We ran r2SCAN+rVV10 and r2SCAN on monoclinic ordered Sn$_{0.25}$Ge$_{0.75}$S in No. 6 and found that its single-crystal elastic constant C11 is 39.8 GPa, its single-crystal elastic constant C12 is 36.7 GPa, its single-crystal elastic constant C13 is 11.5 GPa, its single-crystal elastic constant C22 is 95.2 GPa, its single-crystal elastic constant C23 is 16.6 GPa and its single-crystal elastic constant C33 is 49.2 GPa.
When tetragonal magnesium mercury zinc sulfide (MgHgZn$_{2}$S$_{4}$) in No. 121 (at a temperature of 300 K) is calculated with r²SCAN, the median mean free path of heat-carrying phonons is 99 nm, the median phonon group velocity (heat-carrying modes) is 1.9 km/s and the median relaxation time of heat-carrying phonons is 42 ps.
When cubic La-Au-Bi compound La$_{3}$Au$_{3}$Bi$_{4}$ in No. 220 (at a temperature of 300 K) is calculated with r2SCAN+rVV10, the frequency below which phonons contribute 50% of κ$_{L}$ is 25 cm^-1 and the frequency below which phonons contribute 90% of κ$_{L}$ is 54 cm^-1.
We ran r2SCAN + spin-orbit coupling on tetragonal Sr$_{4}$BiNTe in No. 107 (remark: The undoped crystal's own electrons and holes change the coefficient by 10 μV/K or more up to 10¹⁸ per cm³ at 900 K, and the second set's often at heavier doping and lower temperature too. Those values hang on the gap, and on giving electrons and holes the same relaxation time. r2SCAN usually makes a gap too narrow. HSE06 gives these bands a gap of 0.94 eV) and found that its Seebeck coefficient S (undoped, DOS scattering, 600 K) is -377 μV K⁻¹ and its Seebeck coefficient S (undoped, DOS scattering, 900 K) is -303 μV K⁻¹.